First-principles data

1. V_O near the HfO2/GaAs(110) interface, 3.2 Å inside the amorphous HfO2 layer from interface 1, the top (110) GaAs face, 4 Hf neighbours bonded: TASK (remark: one site in one model; a lower structure may be missing; the same calculation in HSE06 missed its lab check) +2/+1 trap level above the GaAs valence band edge 0.48 eV
2. diplatinum silicide (Pt2Si) (I4/mmm), unsupported Ø 0.63 nm nanowire with [001] axial orientation, made, periodic Pt8Si4 cell of 12 atoms, current parallel to the wire, at 300 K: PBEsol on rescaled r²SCAN geometries (remark: not checked against measurements) Sharvin conductance 2.98 G₀, G_ballistic/A 0.747 ×10¹⁵ S/m², ratio of ballistic conductance per cross-sectional area to that of the bulk 0.745, conductivity relative to bulk at the same constant relaxation time 0.239
3. gaseous GaMe3(py), name: trimethyl(pyridine)gallium: ωB97M-V//ωB97X-D3(BJ) energy change on structural relaxation of the cation after vertical ionization -1.06 eV, change in anion energy upon geometry optimization from the neutral structure -0.30 eV
4. near-surface S out-diffusion in Pd(111), from the preferred subsurface site in the top 2.15 Å to the preferred adsorption site, at 1.7 S atoms per nm²: RPBE on rescaled rev-vdW-DF2 geometries (remark: not checked against measurements; a host atom moved far off its site) overall ΔE‡ (no ZPE correction) 0.33 eV
5. gas-phase reaction Cr(C2H4)(CO)5⁻ (weakly bound complex) → Cr(C2H4)(CO)4⁻ + CO: ωB97M-V//ωB97X-D3(BJ) (remark: not checked against measurements) energy change on dissociation at 0 K 0.78 eV
6. amorphous In-Ga-Zn-O (In:Ga:Zn = 1:3:6), Zn atom (bonded to 4 O; 3.32 Å from the defect) at an O vacancy holding one H (charge +1; as H on metal; the missing O was bonded to 1 Ga and 2 Zn; nearest metals Zn at 1.8 Å, Ga at 1.8 Å, Ga at 2.8 Å, Zn at 2.9 Å and Zn at 3.4 Å): LAK on r²SCAN geometries (remark: such values missed their lab check; a learned potential made the glass) QCC C_Q for Zn-67 18.2 MHz
7. clean Si(100)-p(2×2) asymmetric-dimer surface after addition of 13.5 F/nm², one impact of a neutral 50 eV Ar atom, incident at 30° from the normal, on a line that passes 1.53 Å from F 1.0 Å above the top and 1.74 Å from F 0.9 Å above the top, slab at 0 K: RPBE on r²SCAN geometries (remark: not checked against measurements; a longer run might end differently; one trajectory, not a mean) energy of the relaxed post-impact slab and all outgoing species at rest, relative to the initial slab plus the isolated projectile 5.03 eV
8. RuO2 (P42/mnm), interstitial P, most stable site, P next to 3 O, host Ru displaced off the lattice sites, P taken from P2 gas: r²SCAN+rVV10 on rescaled r²SCAN geometries (remark: not checked against measurements; run without spin, though r2SCAN would give the crystal moments) solution energy E_sol excluding zero-point energy -1.20 eV, ZPE-corrected solution energy (ZPE from r2SCAN) -1.11 eV
9. unmodified tantalum (110), ordered monolayer of the carboxylic acid C9H18O2 (R-COOH → RCOO* + ½ H2, R = octyl): BEEF-vdW on rev-vdW-DF2 geometries (remark: not checked against measurements; a small difference, which magnifies errors; at one density or more, a carboxylate has bent over, and binds through its carbon too) ΔE per added molecule (4.35 → 5.21 molecules/nm², ΔE < 0 favorable) -1.6 eV
10. single C atom interacting with a perfect free-standing monolayer of 1H-WSe2: r²SCAN+rVV10 (remark: barely checked against measurements; a lower state that displaces an atom of the sheet isn't counted) adsorption energy at the most favorable site (isolated-atom reference, positive if exothermic) 3.94 eV
11. OH⁻ attack on a Ge(SiH3)2F-SiH3 cluster representing SiGe with Ge–Si bond rupture in aqueous medium, 1 M etchant, 3 more waters treated explicitly, associative channel: r²SCAN-D4/SMD//B3LYP-D4 (remark: this method missed its lab check; no saddle was found, so a constrained structure stands in for it) ΔG(isolated reactants → transition state 2) for cleavage of the Ge–Si bond at 25 °C 96.3 kJ/mol
12. amorphous InGaO_x (In/Ga = 1/2), O atom (bonded to 2 In and 1 Ga; 3.46 Å from the defect) at an O vacancy with one H 2.7 Å away (charge -1; as H on metal; the missing O was bonded to 1 In and 2 Ga; the metals nearest to the vacant site are Ga at 0.8 Å, In at 2.3 Å, Ga at 2.8 Å, Ga at 3.2 Å and Ga at 3.5 Å): r²SCAN (remark: such values missed their lab check; a learned potential made the glass; metals trap two of the electrons, and in HSE06 such forms are almost never as stable as charge +1) oxygen-17 quadrupolar coupling C_Q 4.19 MHz, quadrupole asymmetry parameter η 0.41
13. Co(0001) (clean), band of the C-H stretch of CH bonded to two C and two Co (one mode per cell) at the reacting site after the step aniline → NHPh* + H* (aniline dissociates at a bond to H), cell area 0.8 nm²: PBEsol (remark: not checked against measurements; the product may have lower forms) infrared intensity per cell for polarization perpendicular to the surface 0.1 km/mol
14. initially bare Mo(211), after adsorbing 8.3 N per nm², 0.97 nm² cell: rev-vdW-DF2//r²SCAN+rVV10 (remark: a rebuilt layer, which a real surface needn't reach; r2SCAN+rVV10 missed its lab check on level shifts; r2SCAN+rVV10's magnetism here may be an artefact) WF 4.77 eV, Δφ vs. the unmodified surface 0.42 eV
15. clean β-Si3N4 (0001) surface after reconstruction, one impact of a neutral 50 eV Ar atom, impact at θ_i = 55°, aimed 0.82 Å off N lying 0.5 Å below the top and 1.53 Å off Si lying 1.9 Å below the top, slab held at 0 K: r²SCAN+rVV10 on r²SCAN geometries (remark: not checked against measurements; one trajectory, not a mean) energy of the relaxed post-impact slab and all outgoing species at rest, relative to the initial slab plus the isolated projectile 5.75 eV
16. otherwise H-covered Ge(001)-2×1, reaction SiH2Cl2(g) → SiHCl2* + H* (dissociative adsorption; SiHCl2 goes to the Sn atom and H to the Ge atom) at the two atoms of one dimer (bare Ge and bare Sn), 2.56 nm² cell: HSE06-D3(BJ)//r²SCAN+rVV10 with a ωB97M-V cluster correction (remark: r2SCAN+rVV10 missed its lab check on barriers; one fragment hasn't reached its own site; the saddle may be that of another motion) barrier height with respect to an intermediate 0.78 eV, transition state energy with respect to the isolated reactants 0.08 eV, effective energy barrier (largest climb from any state to any later state on the path) 0.78 eV